Calculated properties

Measurements on WO2 (P21/c) find a work function of 4.95 eV. At the PBE level, the (100) face of rutile-type WO2 (film 7.5 angstroms in thickness) shows a vacuum work function of 6.06 eV.

According to PBEsol, the (010) face of WTiO4 (Cmmm) (film 13.7 angstroms in thickness) has an avg. NN distance rNN of 1.945 angstrom, a z_max − z_min of the slab's atomic positions of 13.19 angstrom and a minimum interatomic distance of 1.838 angstrom.

According to rev-vdW-DF2, a two-dimensional crystal of MnNiTe2 (R3m) (3L) (remark: doubtful) has a vacuum work function of 4.51 eV.

According to PBEsol, a neutral vacant silicon site (Va_Si) (site 3 of 7) in GeSi7 (R3m) (supercell of 32 atoms) has a mean outward relaxation of the nearest neighbours around the defect of -0.171 angstrom and a maximum atomic displacement in the host lattice of 0.304 angstrom.